Simulation summary

* a free-standing (111) film of 6 cation layers cut from polar orthorhombic (Pca21) ZrO2, polar axis c, with 1 × (OH⁻ added on the positive face and H⁺ added on the negative face), doped with 1 Ti for Zr per 46 Å² cell, dopants in the outermost cation layer at the polarization's positive face: LDA on r2SCAN+rVV10 geometries (remark: not checked against measurements; sensitive to the arrangement of H) change on doping in the vacuum-level step (polarization's positive face minus polarization's negative face) 0.11 eV
* slab model of the orthorhombic Pca21 HfO2 (111) surface (free-standing, 6 cation layers), polar axis c, with 1 × (OH⁻ added on the positive face and H⁺ added on the negative face), doped with 2 N for O and 1 O vacancy per 45 Å² cell, dopants in the middle layers: r2SCAN+rVV10 (remark: not checked against measurements; the doped film is only metastable; sensitive to the arrangement of H; its sign can depend on which middle layer the dopants took) change on doping in the vacuum-level step (polarization's positive face minus polarization's negative face) 0.11 eV
* free-standing (101) slab of tetragonal (P42/nmc) Hf0.5Zr0.5O2 with 6 cation layers, indexed on a 3.6 × 3.6 × 5.2 Å cell, Hf and Zr in alternate planes, with 2 H2O taken up on each face, doped with 2 N for O and 1 O vacancy per 45 Å² cell, dopants in the second cation layer at the face with the higher vacuum level before doping: r2SCAN on r2SCAN+rVV10 geometries (remark: not checked against measurements; includes a lasting rearrangement of the host; sensitive to the arrangement of H) change on doping in the vacuum-level step (face with the higher vacuum level before doping minus face with the lower vacuum level before doping) -1.11 eV
* free-standing (101) slab of tetragonal (P42/nmc) HfO2 with 6 cation layers, indexed on a 3.6 × 3.6 × 5.2 Å cell, with 2 H2O taken up on each face, doped with 1 La for Hf and 1 interstitial H per 45 Å² cell, dopants in the outermost cation layer at the face with the lower vacuum level before doping: LDA on r2SCAN+rVV10 geometries (remark: not checked against measurements; includes the doped film's leaving its phase; sensitive to the arrangement of H) change on doping in the vacuum-level step (face with the higher vacuum level before doping minus face with the lower vacuum level before doping) 2.27 eV